transition state in the aqueous cleavage of the W-N bond of WO2(OH)-NHWO2OH (a cluster model of the oxidised surface of a nitride of W) by OH⁻, 3 further explicit waters, etchant at 1 mol/L, hydrolysis; at this point: W-N breaks; B3LYP-D4/C-PCM; internuclear distance of the scissile W–N bond to the leaving group 3.393 Å; imaginary frequency magnitude 93 cm⁻¹